Calculated properties

## amorphous Si3N4 with surface densities of 4.3 NH2 and 4.3 NH per nm², reaction [C4H11N]* + HfCl4 → [C4H11N]·HfCl4 at a full inhibitor layer of butylamine (bound by BuNH2 → C4H11N*; 1.7 per nm²), less one molecule per cell,, supercell area of 1.16 nm²
r2SCAN+rVV10 results
remark: one patch of a glass that a learned potential made; the reference layer relaxed to a lower form; the slab has a lower form
transition-state Bader charge of the reacting Si atom: 3.08 e
transition-state Bader charge of the reacting N atom: -1.29 e
transition-state Bader charge of the reacting Hf atom: 2.48 e

## dried amorphous SiO2 surface exposing strained Si sites (free OH density 1.4 nm⁻²), reaction [C4H9S]* + MoCl5 → Cl* + [C4H9S]MoCl4 at a full inhibitor layer of butanethiol (bound by BuSH → C4H9S* + H*; 0.7 per nm²), supercell area of 1.45 nm²
r2SCAN+rVV10 results
remark: an unconfirmed saddle; one patch of a glass that a learned potential made; the slab has a lower form
transition-state Bader charge of the reacting Si atom: 3.21 e
transition-state Bader charge of the reacting S atom: -0.38 e
transition-state Bader charge of the reacting Mo atom: 1.99 e
transition-state Bader charge of the reacting Cl atom: -0.71 e